| formula | case | method | shortest bond from adsorbate O to surface Ru [Å] | shortest bond from adsorbate C to surface Ru [Å] | longest O-C bond length within the adsorbate [Å] | O-H bond length within the adsorbate [Å] |
|---|---|---|---|---|---|---|
| COOH on PF3-precovered Ru(0001) (2.9 PF3/nm²) | in-plane cell area 1.02 nm² | rev-vdW-DF2 | 2.14 | 2.04 | 1.33 | 0.98 |